Computed values

FeSiN₂ in Pna2₁, no. 33; DFT-HSE06; computed least direct gap 3.49 eV
Bi₂SF₄ in P3̄m1, no. 164; DFT-HSE06; computed least direct gap 3.06 eV; computed band gap with spin-orbit coupling 2.17 eV
K₂ZnSnO₄ in I4̄, no. 82; DFT-HSE06; computed least direct gap 3.55 eV; density 4.00 g/cm³; energy above competing phases 17 meV/atom
TiV₄MoO₉ in P321, no. 150; DFT-HSE06; computed least direct gap 1.21 eV; density 5.27 g/cm³; energy above competing phases 32 meV/atom